Computed values

cubic indium phosphide in F-43m, cubic, (110) facet, film thickness 12.6 Å by HSE06@PBE => computed VBM–CBM gap 1.60 eV; vs observed: bulk InP (cubic (-43m), F-43m): band gap = 1.35 eV